{"formula": "Cd3HgSe2STe", "sg": "Cm, No. 8", "xc": "HSE03", "conduction-band effective mass [m0]": 0.08}
{"formula": "CdInGaSe2Te2", "sg": "C2, No. 5", "xc": "DFT-PBEsol", "conduction-band effective mass [m0]": 0.11}
{"formula": "Bi2Te2O7", "sg": "C2/m, No. 12", "xc": "DFT-PBEsol", "remark": "doubtful", "conduction-band effective mass [m0]": 0.67}
{"formula": "Ba2PbS3", "sg": "P-3m1, No. 164", "xc": "TASK", "conduction-band effective mass [m0]": 0.52}
{"formula": "HfRuTe", "sg": "F-43m, No. 216", "xc": "TASK", "conduction-band effective mass [m0]": 0.17}
{"formula": "BaMgLa2O5", "sg": "Immm, No. 71", "xc": "DFT-PBEsol", "conduction-band effective mass [m0]": 0.81}
{"formula": "Cd2Zn6S5Se3", "sg": "P3m1", "xc": "hybrid DFT (HSE06)", "conduction-band effective mass [m0]": 0.18}
{"formula": "Mg3HfZr2Ir3In3", "sg": "Imm2, No. 44", "xc": "DFT (LDA)", "remark": "doubtful", "conduction-band effective mass [m0]": 1.04}